crystal & space group & system & theory & remark & result \\
\hline
gas-phase ion-pair formation e⁻ + WO(OMe)2 → W(OMe)2⁺ + O⁻ + e⁻ & - & - & ωB97M-V//ωB97X-D3(BJ) & not checked against measurements & thermochemical threshold at 0 K 12.51 eV \\
the gas-phase silylation Nb(N(CH3)2)5 + SiH4 → Nb(N(CH3)2)4(SiH3) + HN(CH3)2 & - & - & PW6B95-D3(BJ)//ωB97X-D3(BJ) & not checked against measurements & enthalpy of reaction at 298 K 49.8 kJ/mol \\
wurtzite zinc(II) oxide & P6$_{3}$mc, #186 & Mn dopant on a Zn site (Mn$_{\mathrm{Zn}}$), charge +1, spin 2, about Cs symmetry, nucleus: O with 1 Mn at 1.90 Å and 3 Zn at 2.02 to 2.07 Å, 1.9 Å from the atom with the most spin & DFT-HSE06 & - & p-orbital spin population in the atom's PAW sphere 0.013 electrons \\
amorphous Al$_{2}$O$_{3}$ with 7.2 OH/nm² & - & reaction O-H* + MoO2Cl2 → O-MoO2Cl* + HCl at a full inhibitor layer of aniline (bound by aniline + OH* → C6H6N* + H2O; 4.5 per nm²), 1.11 nm² cell & rev-vdW-DF2//r2SCAN+rVV10 & not checked against measurements; an unconfirmed saddle; one patch of a glass that a learned potential made; the slab has a lower form & ΔE$_{TS}$ (vs. separated reactants) 1.67 eV; surface reaction barrier starting from the adsorbed state 1.93 eV \\